## a-InGaZnO4 at a low density of 5.53 g/cm³, O atom (bonded to 1 In and 2 Zn; 3.25 Å from the defect) at interstitial H (charge -1; as a hydroxyl; nearest metals Zn at 2.5 Å, Zn at 2.5 Å, In at 2.6 Å, Ga at 2.7 Å and Ga at 2.9 Å)
DFT-r2SCAN results
remark: not checked against measurements; a learned potential made the glass; metals trap two of the electrons, and in HSE06 such forms are almost never as stable as charge +1; without the cell's charged background, about 0.2 eV higher per unit of positive charge; with the core hole its sign may differ
O 1s XPS binding energy shift (initial-state approximation) referenced to the mean of all O sites in the defect-free film: -0.70 eV
O 1s binding energy shift without final-state effects, relative to the same atom in the absence of the defect: -0.76 eV

## V_O–N complex near the a-SiO2/a-InGaZnO4 interface, 2.2 Å into the amorphous InGaZnO4 from interface 1
DFT-HSE06 results
remark: one site in one model
integrated spin density in charge state +4: 1 μ_B
shortest interatomic distance from the N atom to a bonded neighbour, O, charge state +4: 1.282 angstrom
atomic charge of N in the intrinsic atomic orbital basis, charge state +4: 0.15 e
Hirshfeld spin moment of the N atom carrying the most spin, charge state +4: 0.56 μ_B